DFT results

(10-10)-oriented TaMoN2 surface (#164), 7.5 Å thick film by PET-OMAD-S (machine-learned potential) → specific surface energy 2.11 J/m2
Mo3ReS8 (#25), Cl_{S} defect (site 4 of 4), sublattice concentration 1/16 by PBE+D3(BJ) (remark: doubtful) → electronic DOS in a window of about ±0.4 eV centered on the Fermi energy 0.355 states/eV per atom
(1 0 0)-oriented TiTaSi2 surface (#71), 3.6 Å thick film by GGA-PBEsol (remark: doubtful: it includes the strain energy of another functional's geometry) → specific surface energy 2.34 J/m2
(1 0 0)-oriented AlTaO4 surface (#119), 7.6 Å thick film by DFT-LDA → electron affinity 4.18 eV
Pb6SnGeI16, nanosheet by GGA-PBEsol → formation energy per atom -0.78 eV per atom
Ag2As2S3Se3 (#8) by DFT-LDA → formation energy per atom -0.01 eV per atom
Al2SeS (Pmn21), (100) surface, 9.4 Å film by r²SCAN (remark: doubtful: it includes the strain energy of another functional's geometry) → specific surface energy 0.67 J/m2
GaS (#187), nanosheet, N = 4 layers by HSE06@PBE → computed lowest direct band-gap energy E_dir 2.613 eV; vs experiment: bulk GaS (phase not stated): smallest direct gap = 3.05 eV (single crystal, 77 K)